Computed values

According to CCSD(T)//ωB97X-D3(BJ), e + RuOBr → O + RuBr+ + 2e (dissociative ionization, gas phase) (remark: not checked against measurements; some of this molecule's thresholds have a large triples correction; a ground state's spin is unsure) has a thermodynamic threshold (T = 0 K) of 12.80 eV.